Calculated properties

| formula | symmetry | case | method | result | lab value |
|---|---|---|---|---|---|
| hexagonal BaCo$_2$Al$_9$ | No. 191 | element: Al | PBEsol, harmonic | PBEsol frequency of the lowest zone-center optical mode (imaginary given as negative) 72 cm⁻¹; highest Γ-point phonon frequency without LO-TO splitting (PBEsol) 466 cm⁻¹; lowest phonon frequency at cell-doubling q-points (PBEsol, negative if imaginary) 53 cm⁻¹; most negative phonon frequency (PBEsol, 0 if no imaginary modes) 0 cm⁻¹; ω$_{max}$ (PBEsol phonons) 471 cm⁻¹; ⟨ω$_{ph}$⟩ from PBEsol 240 cm⁻¹ | - |
| Sr3Au2 | R-3 | wavelength: 633, thickness: 10 | PBEsol, from the optical spectrum | conduction-electron plasma energy 2.26 eV | - |
| cubic Mg$_2$RhH$_6$ | No. 225 | - | linear response in PBEsol | electron-phonon coupling constant λ 1.26 | - |
| tetragonal GeTe | No. 76 | NM calculation | r²SCAN+rVV10 | calculated band gap 0.4 eV | GeTe (amorphous): optical gap 0.5 eV (300 K, photon energy where absorption coefficient is 100 cm-1, optical absorption) |